According to r2SCAN, Mg3YScCo2 (C2/m) has a density of states within about 0.4 eV of the Fermi level of 0.738 states/eV per atom and an energy of mixing from Mg3Y2Co2 and Mg3Sc2Co2 in the Cmmm structure of 14.38 meV/atom.

According to PBEsol, In substituting for Sr in Sr2Cu3O5 (Cmmm) (1 in 8) has a density of states within about 0.4 eV of the Fermi level of 0.262 states/eV per atom.

According to PBEsol, a neutral H interstitial in BaScP2O8 (P-3m1) (36-atom cell) has a density of states within about 0.4 eV of the Fermi level of 0.558 states/eV per atom.

At the r2SCAN level, ordered PbZn$_{0.5}$Hg$_{0.5}$Te$_{2}$ (P2/m) shows a density of states within about 0.4 eV of the Fermi level of 0.245 states/eV per atom.

At the LDA level, CoCuSn$_{2}$ (P$\bar{6}$m2) shows a density of states within about 0.4 eV of the Fermi level of 0.751 states/eV per atom.

According to r2SCAN, Mg replacing Sn in Pt$_{2}$Zn$_{3}$Sn$_{2}$ (P6$_{3}$/mmc) (sublattice concentration 1/12) has a density of states within about 0.4 eV of the Fermi level of 0.281 states/eV per atom.

At the r2SCAN level, a neutral Co-on-Ta antisite in TaNb2Co9 (P4/mmm) (48-atom cell) shows a density of states within about 0.4 eV of the Fermi level of 0.626 states/eV per atom, a spin polarisation near the Fermi level of -71.11 %, a net spin moment of the cell of 27.86 μB and a largest spin moment on one atom of 2.086 μB.

At the MVS level, a neutral vacant C site (next to 3 Hf and 3 Ta) in HfTa$_{3}$C$_{2}$As$_{2}$ (P3m1) (supercell of 32 atoms) shows a density of states within about 0.4 eV of the Fermi level of 0.313 states/eV per atom.

At the HSE06+D3(BJ) level, a neutral S vacancy (site 3 of 5) in TiSn3S5Se3 (P1) (24-atom cell) shows a density of states within about 0.4 eV of the Fermi level of 0.105 states/eV per atom.

At the r2SCAN level, Al replacing Si (3-fold site) in Hf$_{3}$Ni$_{2}$Si$_{4}$ (C2/m) (sublattice concentration 1/12) shows a density of states within about 0.4 eV of the Fermi level of 0.365 states/eV per atom.

According to r2SCAN, La$_{3}$Rh$_{2}$Ga$_{3}$ (P$\bar{6}$2m) (remark: doubtful: this method may have relaxed the cell to another structure than the given one) has a density of states within about 0.4 eV of the Fermi level of 0.817 states/eV per atom and a highest zone-centre vibration of the computed cell of 199.7 cm⁻¹.

At the HSE06 level, WFe$_{4}$Zn (F$\bar{4}$3m) shows a density of states within about 0.4 eV of the Fermi level of 0.416 states/eV per atom, a spin polarisation near the Fermi level of 5.38 % and a largest spin moment on one atom of 2.753 μB.

At the HSE12s level, Sc$_{5}$Pd$_{2}$As (Fmmm) shows a density of states within about 0.4 eV of the Fermi level of 0.576 states/eV per atom.

According to r2SCAN+SOC, Ge substituting for Sn in Hf4NiSn (P4/mcc) (1 in 4) has a density of states within about 0.4 eV of the Fermi level of 0.948 states/eV per atom.

At the r2SCAN+SOC level, Zr$_{3}$CuAl$_{3}$Si$_{2}$ (P31m) shows a density of states within about 0.4 eV of the Fermi level of 0.351 states/eV per atom.

At the vdW-DF-C09 level, a neutral vacant Cr site (next to 8 Cr) in VCr$_{5}$ (Cmmm) (supercell of 24 atoms) shows a density of states within about 0.4 eV of the Fermi level of 0.785 states/eV per atom.